Calculated properties

PBEsol on HSE06 geometries predicts that Ta on Si's site in β-Si3N4 (P63/m) (charge 0, spin 1/2, about Cs symmetry, nucleus: N with 3 Si at 1.74 to 1.76 Å, 3.16 Å from the atom with the most spin) has an isotropic hyperfine parameter A_iso of ¹⁴N of 11.5 MHz, a ¹⁴N dipolar HFCC A_dip (A∥ = A_iso + 2A_dip) of 0.91 MHz, a ¹⁴N quadrupole coupling constant e²qQ/h of -2.08 MHz and a Voronoi atomic spin population ρ of 0.033 electrons.